First-principles data

YZrN2 (R-3m), Nb substituting for Zr, 1 in 7 / BEEF-vdW (remark: doubtful: it includes the strain energy of another functional's geometry) / substitution energy: 1.59 eV
A15 SnV3, Ge_Sn, 1/8 substitution / r2SCAN meta-GGA / substitution energy: -1.05 eV
Co2CuGe2 (P2/c, No. 13), In_Ge (9-fold site), 1/12 substitution / r²SCAN+rVV10 (remark: doubtful: it includes the strain energy of another functional's geometry) / substitution energy: 0.59 eV
Y5P4Sb (R-3m, No. 166), Si_P (site 1 of 2), 1/12 substitution / BEEF-vdW (remark: doubtful: it includes the strain energy of another functional's geometry) / substitution energy: 2.41 eV
Cu2SrO3 (Cmmm, No. 65), F_O (3-fold site), 1/18 substitution / HSE06 hybrid DFT (remark: doubtful: it includes the strain energy of another functional's geometry) / substitution energy: -1.44 eV
BiY2O2 (I4/mmm, No. 139), S_O, 1/10 substitution / r²SCAN+D3(BJ)-ATM / substitution energy: 4.89 eV
Ca6Ge2O (P2_1/c, No. 14), F_O, 1/4 substitution / HSE06 hybrid DFT / substitution energy: 1.06 eV
Al5P4Sb (Cm, No. 8), Zn_Al (site 5 of 5), 1/25 substitution / DFT (PBEsol) / substitution energy: 0.49 eV